First-principles data

RbRaF₆ (P3) was studied in r²SCAN, where its energy relative to the Pm3̄ ordering equals -114.9 meV/atom.

Within HSEsol, V₆AlSn (P3) (remark: doubtful: it includes the strain energy of another functional's geometry) is found to have an energy relative to the Pm3̄ ordering of -38.43 meV/atom.